DFT results

At the DFT (PBEsol) level, face-centered cubic Mg shows an average DOS within approximately ±0.4 eV of the Fermi level of 0.467 states/eV per atom.